At the HSEsol level, the (110) surface of Sc4TiIr5 [P4/mmm] (4.4 Å film) shows a work function of 4.05 eV.

At the r²SCAN+D3(BJ) level, a neutral Ga-on-In antisite (site 5 of 5) in trigonal Ga3In5Se6Te2 [No. 156] (periodic cell with 48 atoms) shows a mean outward shift of the defect site's first shell of neighbours of -0.155 Å and a largest shift of a host atom of 0.172 Å.

At the DFT (PBEsol) level, the (100) facet of tetragonal B2CoLaRu [No. 119] (5.6 Å thick film) shows a surface energy of 2.42 J/m².

According to DFT (PBEsol), the (110) surface of Fe2Al [I41/amd] (3.8 Å film) has a work function of 4.19 eV.

At the r²SCAN+SOC level, Ba substituting for La in La2CuO4 [Cmce] (1 in 8) (remark: doubtful: a missing or small moment may come from starting with too little spin, or none) shows a density of states within about 0.4 eV of the Fermi level of 0.159 states/eV per atom.

According to DFT (PBEsol), the (010) facet of orthorhombic B4MnNbTa [No. 44] (8.0 Å thick film) has a density of states within about 0.2 eV of the Fermi level of 0.572 states/eV per atom, a spin polarisation near the Fermi level of -0.12 % and a largest spin moment on one atom of 2.318 μB.

At the HSE06 hybrid DFT level, tetragonal Ag3Y4Zn [No. 123] (remark: doubtful: it includes the strain energy of another functional's geometry) shows a formation energy of -0.36 eV per atom.

According to MACE-MPA-0 (machine-learned potential), La2Pd4Pt2Ga [C2/m] has a volume of 19.5 Å³ per atom.

According to HSE06 hybrid DFT, a neutral Ag-site vacancy in tetragonal Ag2Pd9Pt [No. 123] (periodic cell with 24 atoms) has a density of states within about 0.4 eV of the Fermi level of 0.977 states/eV per atom.

At the PET-OMat-S (machine-learned potential) level, monoclinic Al4CoPt2 [No. 10] (remark: doubtful) shows an energy of mixing from Pt3Al4 and Co3Al4 in the R-3m structure of 4.033 meV/atom.

At the B3LYP level, As substituting for Cu in delafossite LaCuO2 [R-3m] (1 in 8) shows a calculated gap between filled and empty levels of 1.859 eV and a net spin moment of the cell of 2 μB.

At the r2SCAN meta-GGA level, Te incorporated on the Se sublattice in tetragonal AgAlSe4Sn [No. 82] (on 1 of 20 sublattice sites) shows a calculated widest gap near the Fermi level of 1.452 eV and a calculated gap between filled and empty levels of 1.452 eV. When undoped AgAlSe4Sn (tetragonal) is measured, the band gap is 1.85 eV.

According to rMS-RPBEl, the (100) facet of tetragonal Hg3Se4Sn [No. 121] (15.7 Å thick film) has an electron affinity of 4.22 eV.

According to DFT (PBEsol), Zr substituting for Ti (site 1 of 2) in Cu2Ti3O8 [C2/m] (1 in 6) (remark: not the ground state) has a substitution energy of -0.25 eV.

At the PET-OMat-S (machine-learned potential) level, a neutral Nb-on-Ti antisite in tetragonal C4Nb4Ti [No. 87] (relative to the pure elements, supercell of 36 atoms) shows a formation energy of 0.53 eV.

According to r2SCAN meta-GGA, the (001) surface of BaAgBiS3 [P21/m] (8.8 Å film) has an electron affinity of 3.42 eV.